First-principles data

formula; symmetry; case; theory; remark; ΔEf [eV/atom]; lab value
Y5GaSe4; I4/m; -; PBEsol; -; -1.7; -
yttrium indium selenide (Y8InSe4); I4/m; -; HSE06; doubtful: it includes the strain energy of another functional's geometry; -1.3; -
titanium hafnium platinum selenide (TiHfPt2Se8); P2/m; -; rev-vdW-DF2; -; -0.7; -
Ag2Cu4BiAsSe8; Amm2; -; PET-OMat-S (machine-learned potential); -; -0.1; -
V-Mo-Mn compound V4MoMn5; P4/mmm; -; HSE06; doubtful: it includes the strain energy of another functional's geometry; 0.5; -
cesium potassium sodium selenide (CsKNa2Se2); P2_1/m; -; LDA; doubtful: it includes the strain energy of another functional's geometry; -1.1; -
indium chromium sulfide (InCrS3); Cmc2_1; freestanding sheet, 1L; PET-OMat-S (machine-learned potential); doubtful: it includes the strain energy of another functional's geometry; -0.6; -
Mn12Ge2SnSi; Fm-3; -; SevenNet-0 (machine-learned potential); -; -0.1; -
CuGa3AsPTe2; I212121; -; rVV10; doubtful: it includes the strain energy of another functional's geometry; -0.3; -
Sb6Se4Te5; C2/m; freestanding sheet, 1L; rVV10; -; -0.1; -
magnesium zirconate; R-3; -; LDA; doubtful: it includes the strain energy of another functional's geometry; -3.5; -
Hf4ZrSc3Al12; P1; -; r2SCAN; -; -0.5; -
Mg6BiSbN; F-43m; -; PBEsol; -; -0.4; -
Ge5Si; P-62m; -; LDA; doubtful: it includes the strain energy of another functional's geometry; 0.0; -
CsKMgSnS4; I222; -; HSE06; -; -1.1; -
Pd-Cu-In compound PdCuIn4; I422; -; r2SCAN; -; -0.2; -
Pt-Cu-Ga compound Pt2CuGa; I4/mmm; -; HSE06; doubtful: it includes the strain energy of another functional's geometry; -0.6; -
Pt-Ni-Al compound Pt6Ni2Al; C2/m; -; r2SCAN+rVV10; doubtful: it includes the strain energy of another functional's geometry; -0.4; -
Sn6SiO8; F-43m; -; r2SCAN+D3(BJ); doubtful: it includes the strain energy of another functional's geometry; -1.8; -
Ir-Rh compound IrRh4; R-3m; -; PBEsol; -; 0.0; -
Pd-Cu-Sn compound PdCu2Sn4; R-3m; -; r2SCAN; -; -0.1; -
BaPdGa; P213; -; PBEsol; -; -0.6; -
La-Au-Cu compound LaAuCu2; Cmcm; -; TM; doubtful: it includes the strain energy of another functional's geometry; -0.3; -
titanium tantalum nickel silicide (TiTaNi2Si4); Pmm2; -; SCAN+rVV10; -; -0.4; -
Ca-Au-Zn compound Ca4AuZn; P4/mmm; -; r2SCAN+D3(BJ)-ATM; -; -0.4; -
Ba-Ni-Sn compound BaNiSn2; R-3m; -; HSE06; doubtful: it includes the strain energy of another functional's geometry; -0.5; -
Ca4Ru4BC3; I4mm; -; r2SCAN; -; -0.1; -
niobium nickel silicide (NbNiSi); Pnma; -; r2SCAN; -; -0.8; -
rock-salt uranium antimonide; -; -; rMS-RPBEl; doubtful: it includes the strain energy of another functional's geometry; 0.1; formation enthalpy = -138.5 kJ/mol (298.15 K, direct reaction calorimetry)
CaMn2C2; Fddd; -; r2SCAN; doubtful: it includes the strain energy of another functional's geometry; -0.1; -
Ca-Mg-Zn compound CaMg3Zn; P2_1/m; -; MACE-MPA-0 (machine-learned potential); -; -0.1; -
hafnium titanium nickel silicide (HfTiNiSi2); Pmc2_1; -; HSE06; -; -0.8; -